First-principles data

With HSE06, we obtain for Au2ZnSiSe2Te2 (C2) a calculated minimum direct band gap of 2.062 eV.